Simulation summary

| Compound | Symmetry | Case | Functional | Remark | Result |
|---|---|---|---|---|---|
| Al adatom on Al-terminated D513 Ni2Al3(10-10) | - | bulk-truncated surface, most stable termination | r²SCAN | not checked against measurements | effective energy of formation at 300 °C with respect to the bulk stoichiometric crystal 0.23 eV |
| β-trisilicon tetranitride | - | phosphorus–hydrogen complex (P_{Si}–H_{i}), charge -1, spin 1/2, about C1 symmetry, nucleus: Si with 4 N at 1.72 to 1.74 Å, 2.59 Å from the atom with the most spin | r2SCAN on HSE06 geometries | this charge is never the stable one | spin-up minus spin-down electron count in the atom's Voronoi cell 0.035 electrons |
| tantalum monoarsenide | I41md, tetragonal | - | r²SCAN | not checked against measurements | bulk Sharvin conductance per unit area in the [001] direction at 300 K 0.0185 ×10¹⁵ S/m² |
| zinc-blende indium monoarsenide | - | arsenic-site chlorine (Cl_{As}), defects of charge +2 at 1 × 10²⁰ cm⁻³, no scattering by free electrons or holes | HSE06 (partly with r2SCAN force constants) + T-matrix and Boltzmann transport | the same calculation in r2SCAN missed its lab check on dopants that give free carriers; the defect's scattering is probably a little low | reduction in lattice thermal conductivity at 300 K 62 %; extra thermal resistivity at T = 300 K 59 m K/kW |
| amorphous InGaZnO_x (In/Ga/Zn molar ratio 3/1/2) | - | O atom (bonded to 1 In, 1 Ga and 1 Zn; to 2 In, 1 Ga and 1 Zn without the defect; 2.42 Å from the defect) at an O vacancy (charge 0; the missing O was bonded to 2 In and 1 Ga; nearest metals In at 1.5 Å, In at 1.6 Å, Ga at 2.9 Å, Ga at 3.1 Å and In at 3.4 Å) | HSE06 on r2SCAN geometries | such values missed their lab check; a learned potential made the glass; it may ionize in a larger cell; includes a lasting rearrangement of the glass | ¹⁷O quadrupolar coupling constant C_Q 5.01 MHz |
| beta-gallium sesquioxide | C2/m, monoclinic | gallium-site vacancy (V_{Ga}), gallium site having 4 oxygen neighbours, mean distance 1.84 Å, excess of spin-up over spin-down worth 1 μB at charge 0 and 2 μB at charge -1, charge 0 relaxed to a metastable form | HISS | one charge is never the lowest (negative U); may be a broken-symmetry spin state; such values missed their lab check | lattice relaxation energy in charge state 0, starting from the relaxed structure of charge state -1 1.35 eV; electron–phonon coupling strength (Huang–Rhys factor) in charge state 0, from the geometry of charge state -1 34; effective phonon energy ħΩ in charge state 0, along the 0/-1 configuration coordinate 34 meV; lattice relaxation energy in charge state -1, starting from the relaxed structure of charge state 0 1.65 eV; electron–phonon coupling strength (Huang–Rhys factor) in charge state -1, from the geometry of charge state 0 38; effective phonon energy ħΩ in charge state -1, along the 0/-1 configuration coordinate 39 meV |
| aqueous H2O2 oxidation, with NH3 participating, of the Ge–Si bond in a cluster mimicking SiGe (GeH2(SiH3)-SiH3) | - | microsolvated by 3 additional waters, 1 M etchant with its components preassociated, oxidation via a stepwise route | ωB97M-V/C-PCM//B3LYP-D4 | this method missed its lab check; the vibrations don't confirm a saddle | Gibbs energy of the third transition state relative to the separated reactants (Ge-O forms, O-O breaks and 2 H transfers, 25 °C) 85.1 kJ/mol |
| gas-phase dissociative electron attachment e⁻ + Si(OH)2(OMe)2 → Si(OH)(OMe)2 + OH⁻ | - | - | ωB97M-V//ωB97X-D3(BJ) | not checked against measurements | thermochemical threshold Eth(0 K) 4.22 eV |